r²SCAN predicts that Mo2WS6 (space group Cm) (remark: doubtful: it includes the strain energy of another functional's geometry) has an enthalpy of mixing ΔH_mix from the R3m end members MoS2 and WS2 of -1.827 meV/atom.